| Formula | Symmetry | Case | Theory | Remark | Result |
|---|---|---|---|---|---|
| ZrSn2S5Se | P3m1, No. 156 | As_{S} defect (site 2 of 5), 5% As | PBE+D3(BJ) | doubtful: the moment doesn't fit the electron count, so bands are partly filled on this k-mesh | total spin moment per cell 0.800 μB; largest atomic spin magnetic moment 0.244 μB |
| ZrO2 | P4_2/nmc, No. 137 | neutral Vac_{Zr} defect, 24-atom cell, O-rich | SevenNet-l3i5 (machine-learned potential) | - | ΔE_f 5.92 eV |
| ordered Sn0.25Si0.75 (11-20) surface | R3m, No. 160 | 10.2 Å film, hydrogen-capped | LDA | - | theoretical lowest direct bandgap 0.931 eV |
| monoclinic AlNbO4 (100) surface | C2/m, No. 12 | 17.5 Å film | GGA-PBE | - | EA 4.38 eV |
| ordered In0.5Ga0.5N (11-20) surface | R3m, No. 160 | 8.5 Å film | r²SCAN | - | EA 4.60 eV |
| ordered Sn0.5Ge0.5Se2 | P2/m, No. 10 | 2D sheet, 2 layers | PBE+D3(BJ) | - | cleavage energy E_cl 0.38 J m-2 |
| orthorhombic PdGe | - | - | WC | - | theoretical bandgap energy 0.00 eV |
| Hf2S2TeSe | Pm, No. 6 | - | PBE+D3(BJ) | - | V/N 24.7 Å³/atom |
| ordered Sb2Se0.5Te2.5 | P2/m, No. 10 | As_{Se} defect, 1 in 4 | PBEsol+D3 | doubtful: it includes the strain energy of another functional's geometry | energy of substitution 0.79 eV |
| Co3Pd | Imm2, No. 44 | - | GGA-PBEsol | without LO-TO splitting | top zone-centre optical mode 305 cm⁻¹ |
| IrPd2NiSi2 | P3m1 | - | PET-OMat-S (machine-learned potential) | - | ΔE_f -0.50 eV/atom |
| CdZnSeTe | P3m1, No. 156 | neutral Vac_{Cd} defect, 36-atom cell | GGA-PBEsol | - | theoretical largest energy gap near the Fermi level 0.890 eV; theoretical E_LUMO − E_HOMO 0.000 eV |
| TlIn (11-20) surface | R-3m, No. 166 | 10.4 Å film | LDA (VWN) | - | density of states within about 0.2 eV of the Fermi energy 0.647 states/eV per atom |
| Bi2S2BrCl | Pmn2_1, No. 31 | - | PBE+D3(BJ) | - | electron band mass 0.42 m_0 |
| HfTa2C3 (001) surface | I4/mmm, No. 139 | 13.5 Å film | rev-vdW-DF2 | - | surface energy 2.12 J m-2 |
| TiO2 | - | (100) film, about 9 Å thick, with Se for the outermost O | GGA-PBE | doubtful | density of states within about 0.2 eV of the Fermi energy 0.340 states/eV per atom |
| L21 CrCo2Al | - | Mo_{Cr} defect, 1 in 8 | GGA-PBEsol | - | lattice parameter a 5.664 Å; mean distance between the dopant and its 8 nearest neighbours 2.456 Å; volume change per atom 1.441 % |
| TaVO4 | Cmmm | Cl substituting for O (next to 1 Ta and 2 V), 25% Cl | GGA-PBEsol | - | lattice parameter a 7.720 Å; unit cell dimension b 6.602 Å; c lattice constant 3.046 Å; mean distance between the dopant and its 3 nearest neighbours 2.474 Å; volume change per atom 19.03 % |
| Pd6AlBBi | P-6, No. 174 | - | rev-vdW-DF2 | - | density of states within about 0.4 eV of the Fermi energy 0.352 states/eV per atom |
| NbWS4 | - | Sc_{Nb} defect in a sheet, 1 in 6 | GGA-PBEsol | - | energy of substitution 0.42 eV |
| Sr4HfZrO8 | P2/m, No. 10 | - | SevenNet-l3i5 (machine-learned potential) | - | ΔE_f -3.12 eV/atom |
| MgZnGe2O6 | R3, No. 146 | neutral Vac_{Ge} defect (site 1 of 2), 40-atom cell | GGA-PBEsol | - | theoretical largest energy gap near the Fermi level 2.642 eV; theoretical E_LUMO − E_HOMO 0.000 eV |
| ordered NiSi0.5Ge0.5 (010) surface | Pmc2_1, No. 26 | 5.8 Å film | MACE-MPA-0 (machine-learned potential) | - | surface energy 1.85 J m-2 |
| ordered Ge0.5Si0.5O2 (100) surface | Pmn2_1, No. 31 | 8.3 Å film | GGA-PBEsol | - | EA 5.47 eV |
| TaMoS4 | P-6m2, No. 187 | W_{Mo} defect, 1 in 4 | r²SCAN+rVV10 | - | energy of substitution 0.21 eV |
| InSe | R3m, No. 160 | 2D sheet, 3 layers | PBEsol+D3 | - | electron band mass 0.13 m_0 |
| TiCo5In2N2 | I4/mmm, No. 139 | - | SevenNet-l3i5 (machine-learned potential) | - | bulk modulus 217 GPa |
| Fe3Co4Ni5 | Pmmm | - | RPBE | doubtful: it includes the strain energy of another functional's geometry | ΔE_f -0.06 eV/atom |
| GaP | P3m1, No. 156 | C_{P} defect, 1 in 18 | MACE-MPA-0 (machine-learned potential) | - | energy of substitution 2.28 eV |
| ordered Sn0.25Si0.25Ge0.5 | Pm, No. 6 | neutral Vac_{Ge} defect (site 1 of 6), 24-atom cell | r²SCAN | - | mean outward NN displacement Δr around the defect -0.541 Å; maximum host-atom displacement Δr_max 2.351 Å |
| SrGaSnH | P3m1, No. 156 | Bi_{Sn} defect, 1 in 9 | GGA-PBE | - | lattice parameter a 4.529 Å; c lattice constant 5.148 Å; mean distance between the dopant and its 3 nearest neighbours 2.821 Å; volume change per atom 1.369 % |
| FeCl2 | R-3m, No. 166 | 2D sheet, 2 layers | LDA (VWN) | - | net magnetization 1.33 Bohr magnetons per atom |